DFT results

Task: estimate the DFT-r2SCAN result for GeSi3O8 (space group Cmmm).
Answer: lowest q = 0 optical phonon frequency ν_opt (minus sign if imaginary) 214.7 cm^-1, average κ_L at room temperature 47.77 W/(m K) and mean phonon thermal conductivity κ_ph at room temperature, excluding phonon-isotope scattering 49.71 W/(m K)

Q: What does PET-OMat-S (machine-learned potential) give for CuPt-ordered In2SbAs (space group R3m)?
A: The V/N is 33.1 Å3/atom.

Task: estimate the DFT-r2SCAN result for YAlO2S (space group P4mm, tetragonal).
Answer: V/N 14.6 Å3/atom

Task: estimate the DFT-HSE06 result for CrAu3 (space group Pm-3m).
Answer: lowest q = 0 optical phonon frequency ν_opt (minus sign if imaginary) 85.96 cm^-1